Task: estimate the r2SCAN, for the best-conducting or the mean polarisation result for Sm2Co3Ga9 (Cmcm) (remark: above a zero of ε1 at 0.84 eV that is too damped to count).
Answer: first plasmon energy Ep (best-conducting or mean polarisation) 15.47 eV

Q: What does the Bethe-Salpeter equation for an X-ray absorption spectrum (on r2SCAN's bands) give for trigonal Al2CS (P-3m1)?
A: The C K-edge XANES first-peak cross section (BSE) is 2.30 Mb.

Task: estimate the r2SCAN result for LaPtGeSi (Cmcm).
Answer: second-largest principal plasma energy ħω_p as a fraction of the largest 0.91, solar-weighted absorptance of a planar surface 46 %, luminous transmittance in daylight (10 nm film) 28 %, plasmonic quality factor −ε1/ε2 at 633 nm 0.00, R at 633 nm 48 % and reflectance difference between polarizations at 633 nm 6 points

Q: What does HSE06 give for hexagonal In2CaP2 (P6_3/mmc)?
A: The calculated energy band gap is 1.13 eV.

Task: estimate the r2SCAN result for tetragonal CuNpPO (P4/nmm).
Answer: magnetization M 0.00 Bohr magnetons per atom

Q: What does Eliashberg theory (on r2SCAN's linear response, with PBEsol's spin-orbit correction) give for monoclinic Sn5Ga2La4 (P2/m)?
A: The r2SCAN electronic specific heat coefficient γ, including any spin-orbit correction is 10.73 mJ/(mol K²), the anisotropic Eliashberg Tc (r2SCAN, with any spin-orbit correction) is 0.1 K, the r2SCAN e-ph coupling parameter λ (incl. SOC correction, if any) is 0.38, the Tc from the isotropic Eliashberg equations using r2SCAN with any SOC correction applied is 0.0 K, the λ⟨ω²⟩ is 42.3 meV² and the logarithmic average phonon frequency ω_log in r2SCAN, including any spin-orbit correction is 7.8 meV.

Q: What does Boltzmann equation in the hybrid HSE06 give for tetragonal SnHgCuAgTe4 (I-4) (temperature: 300)?
A: The HSE06-BTE ⟨κl⟩ at room temperature is 1.73 W/(m K), the smallest eigenvalue of κ_lat (HSE06, phonon BTE, T = 300 K) is 1.60 W/(m K), the κL anisotropy (max/min) at room temperature from the HSE06 phonon BTE is 1.12, the average phonon linewidth-to-frequency ratio at room temperature from the Boltzmann transport equation with HSE06 is 4.30 % and the coherence (tunnelling) conductivity normalised to total κL at room temperature (HSE06 + BTE) is 4.00 %.

Q: What does r2SCAN give for rhombohedral Al3AgY2 (R-3m)?
A: The energy width of the hyperbolic regime is 0.00 eV, the C* (CIE L*C*h) is 4, the CIE 1976 lightness (L*) is 77, the CIELAB a* is 2, the CIELAB b* is 3 and the plasma energy (minimum over polarisation directions) is 4.39 eV.

Q: What does r2SCAN give for the (110) surface of cubic Ag3LiO4 (P-43n)?
A: The workfunction is 5.59 eV.

Q: What does r2SCAN+rVV10 give for the (111) surface of monoclinic La4GeSbTe2 (P2/m)?
A: The surface energy is 0.68 J m⁻².

Task: estimate the r2SCAN+rVV10 result for the (10-10) surface of Cd(OH)Br (P63mc).
Answer: surface energy 0.39 J m⁻²

Q: What does r2SCAN give for hexagonal Fe2Mn3Si3 (P6_3/mcm)?
A: The G is 91 GPa and the Young's modulus of elasticity is 229 GPa.

Task: estimate the ensemble Monte Carlo (on r2SCAN's valleys corrected by HSE06) result for sulvanite Cu3NbS4 (P-43m).
Answer: μe along the field (Monte Carlo, 600 K) 23 cm² V⁻¹ s⁻¹, ensemble-averaged electron energy at a field of 100 kV/cm and a lattice temperature of 600 K 0.105 eV, transient electron drift velocity averaged over the initial 50 nm at 100 kV/cm and 600 K 0.18 10⁷ cm/s and electron vd at 100 kV/cm, 600 K 0.18 10⁷ cm/s

Q: What does r2SCAN give for Ag2MnSiSe4 (Pmn21)?
A: The site magnetic moment (max.) is 4.29 μB, the μ0M is 0.00 T and the magnetic energy difference ΔE = E_other − EFM (lowest-energy other order) is -5 meV per magnetic atom.

Q: What does r2SCAN give for triclinic In2O5P (P-1)?
A: The magnetization M is 0.00 Bohr magnetons per atom.

Q: What does r2SCAN give for Ti2CrB2 (P4/mbm)?
A: The G is 180 GPa and the Young's modulus of elasticity is 420 GPa.

Q: What does r2SCAN give for CdAlSbTe (Pmm2) (temperature: 300, grain: 20)?
A: The κL along the highest-κ direction at room temperature (r2SCAN, BTE) is 7.35 W/(m K), the mean κ_lat at room temperature with no phonon–isotope scattering (r2SCAN phonon BTE) is 6.31 W/(m K), the τ_4ph⁻¹/τ_tot⁻¹ for heat-carrying modes (r2SCAN-BTE, T = 300 K) is 18.5 %, the phonon mean free path at 50% cumulative lattice thermal conductivity at room temperature (BTE, r2SCAN) is 96.5 nm, the lattice thermal conductivity along the a axis at room temperature from the Boltzmann transport equation with r2SCAN is 6.44 W/(m K) and the phonon thermal conductivity along b at room temperature from r²SCAN Boltzmann transport calculations is 7.35 W/(m K).

Task: estimate the an optimally tuned hybrid with spin-orbit coupling result for rhombohedral AgLaO2 (R-3m).
Answer: calculated energy band gap 4.69 eV

Task: estimate the r2SCAN result for the (001) surface of tetragonal Zn3PdSc4 (P4/mmm).
Answer: surface energy 1.60 J m⁻²

Task: estimate the r2SCAN+rVV10 result for orthorhombic Mo5Nb (Cmmm).
Answer: crystal density 9.99 g cm⁻³, energy above the convex hull of competing phases 0 meV per atom, cohesion energy 6.19 eV/atom and electronic DOS g(EF) 0.48 per eV per atom

Task: estimate the HSE06, intrinsic part, bands filled at 300 K result for tetragonal Ta4ScC4 (I4/m).
Answer: spin Hall conductivity (HSE06) -589 ħ/e S/cm and HSE06 spin Hall conductivity with spin polarization parallel to the spin current 319 ħ/e S/cm

Q: What does r2SCAN give for LiNbO3-type TaLiO3?
A: The r2SCAN λep at 0.1 e⁻/atom doping is 0.36, the logarithmic average phonon frequency ω_log at a doping of 0.1 electrons per atom in r2SCAN is 33.0 meV, the r2SCAN superconducting transition temperature from anisotropic theory with 0.1 added electrons per atom is 0.8 K and the superconducting critical temperature Tc with 0.1 added electrons per atom in r2SCAN is 0.7 K.

Q: What does r2SCAN give for zircon-type DyAsO4?
A: The κL along the highest-κ direction at room temperature (r2SCAN, BTE) is 12.97 W/(m K).

Task: estimate the r2SCAN result for the (100) surface of cubic Co4MnTa (F-43m).
Answer: surface energy 2.63 J m⁻²